First-principles data

compound  symmetry  system  experimental value  functional  remark  result
Lu3As2S  P-3m1, trigonal  -  -  r2SCAN meta-GGA  -  c-axis resistivity–mean free path product 23.60 10⁻¹⁶ Ω m²
tI16-B2CO  -  P = 2.5 GPa  -  vdW-DF2  -  calculated minimum vertical band gap 4.034 eV
Al3B2P4Sb  R3m, rhombohedral  -  -  r2SCAN meta-GGA  -  formation enthalpy -0.15 eV atom⁻¹
Na2Pd3O4  Immm  -  -  MACE-MPA-0 (machine-learned potential)  -  volume per atom 12.6 Å³/atom
Ge3As4  Fd-3m, cubic  -  -  PET-OMat-S (machine-learned potential)  -  G_Hill 12.49 GPa; VRH Young's modulus 34.87 GPa; elastic modulus C11 63.15 GPa; elastic modulus C12 52.05 GPa; elastic modulus C44 21.31 GPa; highest Gamma-point phonon wavenumber of the calculated cell 217.9 cm⁻¹
3R-InSe  -  -3% [1-100] uniaxial strain  unstrained InSe (rhombohedral, R3m): smallest direct gap = 1.35 eV  GW (G₀W₀@HSE06)  -  calculated minimum vertical band gap 1.783 eV
MoB3  R-3m, rhombohedral  (0001) biaxial strain, ε∥ = +2.4%, ε⊥ = 0  -  HSE12s  without LO-TO splitting  highest-frequency Γ mode without LO–TO splitting 890 cm⁻¹
Au5Ge  C2/m, monoclinic  -  -  r2SCAN meta-GGA  -  calculated density 16.56 g/cm3; mean nearest-neighbour distance 2.871 Å; lattice parameter a 9.404 Å; unit-cell edge length b 3.980 Å; unit cell dimension c 6.024 Å; interaxial angle β in the conventional cell 109.8 degrees
Nb4AuAlC2  P-6m2, hexagonal  -  -  TPSS  -  DOS near EF (about ±0.2 eV) 0.380 states/eV per atom
NbIrPb  F-43m, cubic  -  -  PET-MAD-S 1.6 (machine-learned potential)  -  formation enthalpy -0.26 eV atom⁻¹
BaZn2AlSn  I4mm, tetragonal  -  -  DFT-LDA  -  DOS near EF (about ±0.2 eV) 0.351 states/eV per atom
KZn2BO3Cl2  R32, rhombohedral  -  -  HSE06 hybrid DFT  -  calculated minimum vertical band gap 5.929 eV